| compound | space group | case | functional | remark | result |
|---|---|---|---|---|---|
| SrLiSbS3 | P2_1/c | Co on the Li site (Co_Li), substituted fraction x = 1/4 | PBE | - | net spin moment of the cell 2 μB; largest spin moment on one atom 1.711 μB |
| γ-HMnO2 | P21/c | F substituting for O (3-fold site), 1 in 16 | PBEsol | doubtful: the moment doesn't fit the electron count, so bands are partly filled on this k-mesh | net spin moment of the cell 0.653 μB; largest spin moment on one atom 3.468 μB |
| GeSi11 | Cm | neutral vacant Si site (Va_Si) (site 1 of 11), 36-atom supercell | PBEsol | doubtful | net spin moment of the cell 0.500 μB; largest spin moment on one atom 0.093 μB |
| half-Heusler TiCoSb | F-43m | Pb substituting for Sb, 1 in 8 | TPSS | doubtful | net spin moment of the cell 0.000 μB; largest spin moment on one atom 0.000 μB |
| Sc2CSe | R3m | neutral vacant C site (Va_C), 28-atom supercell | PW91 | - | net spin moment of the cell 2 μB; largest spin moment on one atom 0.505 μB |
| CuAgAl2Se4 | I-4 | neutral Cu vacancy, 32-atom cell | PBEsol | doubtful: the moment doesn't fit the electron count, so bands are partly filled on this k-mesh | net spin moment of the cell 0.637 μB; largest spin moment on one atom 0.077 μB |
| magnesium indium sulfide (MgIn2S4) | I4_1/amd | As on the S site (As_S), substituted fraction x = 1/16 | PBEsol | doubtful | net spin moment of the cell 0.221 μB; largest spin moment on one atom 0.057 μB |
| Mo2S3Se | Pmm2 | Cl on the Se site (Cl_Se), substituted fraction x = 1/4 | LDA | doubtful | net spin moment of the cell 0.061 μB; largest spin moment on one atom 0.020 μB |
| TiSi3O8 | Immm | As substituting for O (site 2 of 3), 1 in 24 | PW91 | - | net spin moment of the cell 0.999 μB; largest spin moment on one atom 0.634 μB |
| Sn2S3Se | Imm2 | N substituting for S (site 3 of 3), 1 in 12 | r2SCAN | - | net spin moment of the cell 0.998 μB |
| Al2PAs | R3m | Se substituting for P (site 1 of 2), 1 in 8 | r2SCAN | doubtful | net spin moment of the cell 0.333 μB; largest spin moment on one atom 0.009 μB |
| Pt2NaSe3 | P6_3mc | Sb on the Se site (Sb_Se) (site 2 of 2), substituted fraction x = 1/12 | PBEsol | doubtful | net spin moment of the cell 0.324 μB; largest spin moment on one atom 0.042 μB |
| ZnSn3O4 | Pmm2 | F on the O site (F_O) (next to 2 Zn), substituted fraction x = 1/16 | r2SCAN+D3(BJ)-ATM | doubtful: the moment doesn't fit the electron count, so bands are partly filled on this k-mesh | net spin moment of the cell 0.704 μB; largest spin moment on one atom 0.020 μB |
| NbHfS4 | P-3m1 | vanadium on the Nb site, substituted fraction x = 1/4 | r2SCAN+rVV10 | doubtful | net spin moment of the cell 3.11 μB |
| MnFe2Al | I4/mmm | Cr substituting for Mn, 1 in 8 | PBEsol | doubtful: the moment doesn't fit the electron count, so bands are partly filled on this k-mesh | net spin moment of the cell 2.337 μB; largest spin moment on one atom 2.233 μB |
| Y2GeSiO7 | Cm | Cl on the O site (Cl_O) (site 1 of 5), substituted fraction x = 1/21 | vdW-DF2 | - | net spin moment of the cell 1 μB; largest spin moment on one atom 0.385 μB |
| copper chromium disulfide (CuCrS2) | R3m | Ni on the Cr site (Ni_Cr), substituted fraction x = 1/7 | PBE | - | net spin moment of the cell 19 μB; largest spin moment on one atom 2.867 μB |
| TiSiC2 | P3m1 | neutral interstitial Ti (Ti_i), 36-atom supercell | RPBE | doubtful | net spin moment of the cell 0.147 μB; largest spin moment on one atom 0.096 μB |
| Sc2In2AlGaN6 | Pmm2 | Hg substituting for In (site 2 of 2), 1 in 4 | AM05 | doubtful | net spin moment of the cell 0.338 μB; largest spin moment on one atom 0.045 μB |
| ZrHfSe4 | P-3m1 | Br on the Se site (Br_Se) (next to 3 Zr), +1.5% equibiaxial strain parallel to (0001), Br doping level 6.25% | LDA | doubtful | net spin moment of the cell 0.070 μB; largest spin moment on one atom 0.009 μB |
| Ge3Si3N8 | C2 | neutral vacant N site (Va_N) (site 3 of 4), 28-atom supercell | PBEsol | - | net spin moment of the cell 1 μB; largest spin moment on one atom 0.195 μB |
| GeSnO4 | P21/c | neutral Sn vacancy, 36-atom cell | r2SCAN | - | net spin moment of the cell 4 μB; largest spin moment on one atom 0.668 μB |
| GeSi5N8 | Pm | O substituting for N (site 1 of 8), 1 in 16 | PBE | - | net spin moment of the cell 0.999 μB; largest spin moment on one atom 0.328 μB |
| GaInSc2O6 | P-3m1 | neutral interstitial Cu (Cu_i), 30-atom supercell | PBEsol | doubtful | net spin moment of the cell 0.103 μB; largest spin moment on one atom 0.027 μB |